{"formula": "non-crystalline In-Zn oxide of metal composition In:Zn = 5:1", "case": "In atom (bonded to 5 O; 3.58 Å from the defect) at an O vacancy holding one H (charge +1; as H on metal; the missing O was bonded to 1 In and 2 Zn; nearest metals In at 1.8 Å, Zn at 2.1 Å, Zn at 2.7 Å, In at 3.6 Å and In at 3.6 Å)", "xc": "LAK on r2SCAN geometries", "remark": "such values missed their lab check, which had only other elements; a learned potential made the glass", "¹¹⁵In NMR quadrupolar coupling parameter C_Q [MHz]": -64}
{"formula": "the gas-phase dissociative ionization e⁻ + PdF4 → PdF3 + F⁺ + 2 e⁻", "xc": "CCSD(T)//ωB97X-D3(BJ)", "remark": "not checked against measurements", "0 K thermochemical threshold energy [eV]": 18.78}
{"formula": "amorphous multicomponent oxide with In, Ga and Zn cations in a mole ratio of 1:1:4", "case": "O atom (neighbours In at 2.05 Å (which has 4 O), In at 2.25 Å (6 O), In at 2.27 Å (6 O), Zn at 2.28 Å (4 O); 1.96 Å from the defect) at an O vacancy (charge +2; the missing O was bonded to 1 In and 3 Zn; nearest metals Zn at 1.9 Å, Zn at 2.1 Å, In at 2.2 Å, Zn at 2.5 Å and Zn at 3.6 Å), convolved with a 1 eV broadening function, energies calibrated on the observed peak of ZnO", "xc": "r2SCAN with a full core hole", "remark": "such values missed their lab check; a learned potential made the glass", "O K-edge absorption threshold (taken at a cross-section of 0.25 Mb) [eV]": 531.12, "O K-edge XAS centroid (528–548 eV) [eV]": 537.81, "location of the 1st of 2 maxima in the O K-edge absorption cross-section [eV]": 533.2, "energy of the 2nd of 2 maxima in the oxygen K-edge X-ray absorption spectrum [eV]": 537.6}
{"formula": "monoclinic HfO2", "case": "pair made of N on the O site and N on the O site, charge -1, spin 1/2, on the O site with 4 Hf at a mean 2.20 Å and the O site with 4 Hf at a mean 2.20 Å, about Ci symmetry, nucleus: O with 4 Hf at 2.14 to 2.26 Å, 2.78 Å from the atom with the most spin, mean of 2 alike", "xc": "PBEsol on HSE06 geometries", "remark": "this charge is never the stable one; the sign means little, as η is near 1", "¹⁷O nuclear quadrupole coupling e²Qq/h [MHz]": 0.65}
{"formula": "vacancy of Pd in free-standing monolayer PdS2 (pentagonal)", "xc": "dielectric-dependent range-separated hybrid r2SCAN", "remark": "a charge is only barely stable", "stable defect charge q (E_F = midgap) [e]": 0.00, "highest stable charge state [e]": 1, "lowest stable charge state [e]": -2}
{"formula": "reaction SiH2* → SiH* + H* on Si-terminated ZrSi2(021) (axes c < a < b)", "xc": "rev-vdW-DF2", "remark": "this method missed its lab check", "activation energy from the adsorbed reactant [eV]": 0.27}
{"formula": "RhH(CO)4(g) + 2 H2O2(g) → Rh(s) + 4 CO2(g) + (5/2) H2(g)", "xc": "CCSD(T) with measured sublimation enthalpies", "reaction enthalpy ΔH at T = 298 K [eV]": -7.69}
{"formula": "a-SiO2 (4.1 OH/nm²)", "case": "reaction O-H* + Hf(NMe2)4 → O-Hf(NMe2)3* + HNMe2 (Hf(NMe2)4 = tetrakis(dimethylamido)hafnium) at a full inhibitor layer of trimethoxy(phenyl)silane (bound by SiPh(OMe)3 + H* → SiC8H11O2* + CH4O; 2.1 per nm²), less one molecule per cell,, surface cell area 1.45 nm², p = 10 Pa", "xc": "transition-state theory on rev-vdW-DF2//r2SCAN+rVV10", "remark": "not checked against measurements; one patch of a glass that a learned potential made; the reference layer relaxed to a lower form; the slab has a lower form; with estimated vibrations", "−k_B d ln k_des/d(1/T) of the gaseous product at 250 °C [eV]": 0.48, "base-10 logarithm of the product desorption rate constant in s⁻¹ at 250 °C": 11.3}
{"formula": "clean (110)-oriented NiAl surface", "case": "Ga atom (in C4H10Ga; bonded to 2 C, and to 2 Ni and Al of the surface) of reacted GaEt3 (split into C4H10Ga (on Al and Ni) and C2H5 (on Al and Ni)), at a coverage of 1.08/nm²", "xc": "r2SCAN+rVV10", "remark": "other products may be lower", "minimum Ga–C bond length [angstrom]": 2.01, "longest Ga–C bond [angstrom]": 2.02, "distance from adsorbate Ga to the bonded surface Ni atom [angstrom]": 2.51, "distance from adsorbate Ga to the bonded surface Al atom [angstrom]": 2.82, "height z (z = 0 at the top heavy atom of the adsorbate-free surface) [angstrom]": 1.9}
{"formula": "polar o-phase (Pca21) ZrO2 (110) film with 8 layers of metal ions and vacuum on both sides", "case": "c is the polar axis, O adatoms bound as peroxide, 1 per 37 Å² on each surface", "xc": "r2SCAN+rVV10", "remark": "not checked against measurements", "projection of the mid-slab polar displacement onto its bulk direction, normalized by the bulk magnitude [%]": 89, "in-plane cation–anion polar displacement magnitude δ_∥ at the film center [angstrom]": 0.257, "magnitude of the cation off-centring relative to the anions, perpendicular to the surface, at the centre of the film [angstrom]": 0.000}
{"formula": "the reaction Ti(CH3)2Cp2* → Ti(CH2)(CH3)Cp2* + H* on Si-terminated C54-TiSi2(111)", "xc": "r2SCAN+rVV10//rev-vdW-DF2", "remark": "the same calculation in rev-vdW-DF2 missed its lab check", "activation energy from the adsorbed reactant [eV]": 0.47, "apparent activation energy relative to the gas-phase reactant [eV]": -0.23}
{"formula": "ordered Hf0.5Zr0.5O2", "sg": "Pc, monoclinic", "case": "interstitial N (N_{i}) diffusion, an ordered alloy, path: the lowest for long-range travel along one line, charge -3", "xc": "r2SCAN", "remark": "a rival form or path lies close; not checked against measurements", "activation volume for migration (positive when the barrier increases with pressure) [Å3]": -3.1, "biaxial strain sensitivity of the activation energy for migration, (001) plane, tension positive [meV/%]": 145, "slope of the hopping barrier versus tensile strain for uniaxial loading along [100] [meV/%]": 74}
{"formula": "2H-phase MoSe2 (P63/mmc) with 3.12% Re-for-Mo substitution (dopant concentration 5.0×10²⁰ cm⁻³)", "case": "ordered uncharged dopants in a bulk layered crystal, r2SCAN+rVV10-optimized lattice of the undoped material, spin-orbit effects ignored", "xc": "LAK on r2SCAN+rVV10 geometries", "remark": "the same calculation in HSE06 missed its lab check", "optical effective mass along the c axis (undoped host, rigid bands, same electron concentration) [m₀]": 0.600, "optical effective mass normal to c of the undoped host at the same electron density in the rigid-band approximation [m₀]": 0.708}
{"formula": "gas-phase DEA reaction InOCl + e⁻ → InO⁻ + Cl", "xc": "B2GP-PLYP-D3(BJ)//ωB97X-D3(BJ)", "remark": "not checked against measurements", "0 K thermochemical threshold energy [eV]": 0.88}
{"formula": "aqueous cleavage of the Si-O bond of Si(OH)3-OH by two HF", "case": "3 more waters included explicitly, 1 mol dm⁻³ etchant with its components already associated, proceeds associatively", "xc": "PBE0-D3(BJ)/SMD//B3LYP-D4", "remark": "this method missed its lab check", "ΔG(separated reactants → product complex) at 25 °C [kJ/mol]": -5.0}
{"formula": "CoSi2(111) (bare, Si-Co-Si termination)", "case": "F atom (bonded to Si of the surface) of adsorbed atomic F, at a coverage of 0.91/nm²", "xc": "RPBE ΔSCF on r2SCAN+rVV10 geometries", "remark": "its lab check passed, but had no case like this", "F 1s binding energy (referenced to the Fermi level, calibrated to one measured line) [eV]": 684.58}